Simulation summary

At the HISS level, molecular O2 at an interstitial site in a-InGaZnO4 generated with a cooling rate of 3 K/ps (at a site beside a void where it rests at charge 0 as a triplet O2 molecule, with O bonded to In at 2.58 Å, and O bonded to no metal) (remark: a learned potential made the glass; not checked against measurements, and a related check on crystals missed; one site in one model) shows an effective correlation energy U of 0.27 eV.
At the DD-PBE0 level, molecular O2 trapped interstitially in an amorphous In/Ga/Zn oxide, In:Ga:Zn = 2:1:3 (at a site beside a void where it rests at charge 0 as a triplet O2 molecule, with O bonded to In at 2.63 Å, and O bonded to no metal) (remark: a learned potential made the glass; not checked against measurements, and a related check on crystals missed; one site in one model) shows an effective correlation energy U of 0.02 eV.
According to HISS, a C dangling bond backed by three Si near the nitrided SiO2/4H-SiC interface on the polar faces (1.0 Å into the 4H-SiC from interface 2, the C face, (000-1), of 4H-SiC against nitrided SiO2) (remark: one site in one model; the same calculation in HSE06 failed its lab check) has an effective correlation energy U (charge 0) of 2.31 eV.
At the HISS level, a Si vacancy near the interface of SiO2 on Si(001) (model 3) (4.8 Å into the Si from interface 2, at a site bonded to 4 Si) (remark: one site in one model; a nearby site is lower; a lower state of another sort isn't counted; the defect moves or rebonds away from this site; not converged with the cell's size; the same calculation in HSE06 missed its lab check) shows an effective correlation energy U (charge 0) of 0.41 eV.